Simulation summary

When Ru at the Σ9 (221)[1$\bar{1}$0] symmetric tilt boundary in face-centred cubic Ir (substituting for Ir, 4.51 solute atoms per nm²) is calculated with r2SCAN + Landauer transport (remark: this method missed its lab check on pure metals' clean boundaries; may not be converged), the RA_doped − RA_clean is 0.052 fΩ m², the Sharvin-corrected specific resistance is 0.686 fΩ m², the average electron reflection coefficient is 57.3 % and the Landauer conductance divided by cross-sectional area is 0.8352 ×10¹⁵ S/m².